Task: estimate the PBE result for the substitutional carbon complex at sites B(-1,-1), B(-1,-2), N(-1,-2) and N(-1,0) in hexagonal boron nitride under an applied strain of (+2%, +2%).
Answer: Huang–Rhys S factor 3.06, dipole moment difference between excited and ground states 18.2 D and ground-state-to-triplet energy gap 1.31 eV